Computed values

According to r2SCAN+rVV10, C<sub>20</sub>H<sub>8</sub>F<sub>10</sub>O<sub>4</sub> (space group P-1, #2) has an electron effective mass m* of 4.20 m₀.
According to r2SCAN+rVV10, Tl3Sc3USe8 (space group R-3m) has an electron effective mass m* of 6.90 m₀.
According to r2SCAN, LiAgCl<sub>2</sub> (space group I-42d, #122) has an electron effective mass m* of 0.47 m₀.
According to r2SCAN, parakeldyshite (Na<sub>2</sub>ZrSi<sub>2</sub>O<sub>7</sub>) (space group P-1, #2) has an electron effective mass m* of 0.83 m₀.
According to r2SCAN+rVV10, BaCeAgSeS2 (space group Cmcm) has an electron effective mass m* of 1.30 m₀.
According to r2SCAN+rVV10, RbAgI<sub>4</sub> (space group C2/m, #12) has an electron effective mass m* of 0.54 m₀.
According to r2SCAN, TlGeSbO<sub>6</sub> (space group P-31c, #163) has an electron effective mass m* of 0.18 m₀.
At the r2SCAN level, strontium dihydroxide (Sr(OH)<sub>2</sub>) (space group Pnma, #62) shows an electron effective mass m* of 0.48 m₀.
According to r2SCAN+U, KMo(BO<sub>3</sub>)<sub>2</sub> (space group R-3, #148) has an electron effective mass m* of 2.10 m₀.
At the r2SCAN level, DyY<sub>3</sub>N<sub>4</sub> (space group Pm-3m, #221) shows an electron effective mass m* of 0.22 m₀.
According to r2SCAN, RbLi2Ga2(BO3)3 (space group P2/c) has an electron effective mass m* of 0.53 m₀.
According to r2SCAN, magnesium carbodiimide (MgCN<sub>2</sub>) (space group I-42d, #122) has an electron effective mass m* of 0.72 m₀.